Computed values

crystal, space group, method, remark, electron band mass [m₀]
Rb2NaRhI4Br2, C2/m, LDA, -, 0.73
Bi2ZrO5, Cmc21, HSE06, -, 0.42
BaPdO3, P6_322, PBEsol, doubtful, 1.89
Li6OTe2, P-3m1, r²SCAN+D3(BJ)-ATM, -, 0.62